Calculated properties

r2SCAN meta-GGA run on LaRhAl2 (space group Cmcm) finished: volume-normalized absorption cross section of a small nanosphere in water (400–700 nm) = 18 μm²/μm³, volume-normalized absorption cross section of a small nanosphere in water (700–1350 nm) = 5.9 μm²/μm³
r2SCAN meta-GGA run on La8NiIr3Au4 (space group No. 166) finished: avg. Bader vol. (La) = 22.9 Å^3, avg. Bader vol. (Ni) = 26.7 Å^3, avg. Bader vol. (Ir) = 32.0 Å^3, avg. Bader vol. (Au) = 34.6 Å^3
r²SCAN+U run on Mn3Al2Si3O12 (space group Ia-3d) finished: energy above hull (E_hull) = 0.0 meV/atom, density ρ = 4.19 g/cc; vs expt.: density 4.19 g/cm³ (spessartine garnet)
r2SCAN meta-GGA run on V12RuGe3 (space group No. 47) finished: imaginary part of the interband dielectric function at 3 eV = 20, imaginary part of the interband dielectric function at 5 eV = 10
r²SCAN+U run on Pu2HCl3 (space group No. 12) finished: ωp = 0.46 eV, root-mean-square Fermi velocity = 0.53 ×10⁵ m/s, figure of merit ρ0λ = 134 ×10⁻¹⁶ Ω m², min. plasma freq. = 0.28 eV, maximum plasma energy ħω_p = 0.63 eV, resistivity scaling figure of merit ρλ for the best axis = 72.8 ×10⁻¹⁶ Ω m²
r2SCAN meta-GGA run on Sc4Ni2RhCu (space group No. 166) finished: modulus of the copper nuclear quadrupole coupling e²Qq/h = 0.606 MHz, highest Cu NQR frequency = 0.303 MHz
r²SCAN+rVV10 run on La2InGaTe5 (space group Cmc21) finished: E_f = -1.15 eV per atom
r²SCAN+U run on CeAl2AmO6 (space group No. 44) finished: magnetization M = 0.70 μ_B/atom
r2SCAN meta-GGA run on Ca2AgAu6 (space group No. 164) finished: imaginary part of the interband dielectric function at 0.5 eV = 90, imaginary part of the interband dielectric function at 0.75 eV = 55, imaginary part of the interband dielectric function at 1 eV = 30, imaginary part of the interband dielectric function at 1.25 eV = 21, imaginary part of the interband dielectric function at 1.5 eV = 23, imaginary part of the interband dielectric function at 2 eV = 10
r²SCAN+rVV10 run on C12H15ClO3S (space group No. 5) finished: hole mass along the a-axis = 3.8 m0, m*h,b = 4.3 m0, mh* (⊥ ab plane) = 47 m0
r2SCAN meta-GGA run on Nb2BS (space group P63/mmc) finished: CIELAB lightness L* = 71, CIELAB a* = 3, b* = 0.00, C*ab = 3
r2SCAN meta-GGA run on Nb2VIr9 (space group No. 123) finished: principal component of the electric field gradient at the niobium site = -0.07 ×10²¹ V/m², asymmetry parameter η of the Nb EFG tensor = 0.00, modulus of the niobium nuclear quadrupole coupling e²Qq/h = 0.563 MHz, highest Nb NQR frequency = 0.094 MHz, principal component of the electric field gradient at the vanadium site = -0.15 ×10²¹ V/m², asymmetry parameter η of the V EFG tensor = 0.00